Compound & Case & Functional & Remark & Result \\
\hline
fluorinated monoclinic HfO2(001), with 7.6 bridging F per nm², then modified (added HF: 0.9 per nm²) & recoil ejection of F from the surface, kick along the outward normal to the F atom, which has 1 F-Hf bond to the surface and is outermost, 1.06 nm² cell at 0 K, one trajectory after a recoil of 8.155 eV & r2SCAN molecular dynamics & the fragment may still share charge with the slab where its flight was stopped & restoring force on the fluorine atom at t = 6.09 fs 3.31 eV/Å; restoring force on the fluorine atom at t = 12.93 fs 2.75 eV/Å; restoring force on the fluorine atom at t = 19.37 fs 2.11 eV/Å; restoring force on the fluorine atom at t = 28.06 fs 1.50 eV/Å; restoring force on the fluorine atom at t = 37.06 fs 0.93 eV/Å; restoring force on the fluorine atom at t = 47.56 fs 0.61 eV/Å \\
initially bare Mo(110), then modified (added F: 14.3 per nm²) & recoil ejection of F from the surface, kick along the outward normal to the F atom, which has 2 F-Mo bonds to the surface and is outermost, 0.84 nm² cell at 0 K, one trajectory after a recoil of 5.598 eV & r2SCAN molecular dynamics & - & restoring force on the fluorine atom at t = 7.41 fs 3.24 eV/Å; restoring force on the fluorine atom at t = 16.27 fs 2.64 eV/Å; restoring force on the fluorine atom at t = 25.51 fs 1.94 eV/Å; restoring force on the fluorine atom at t = 39.66 fs 0.54 eV/Å; restoring force on the fluorine atom at t = 56.27 fs 0.26 eV/Å \\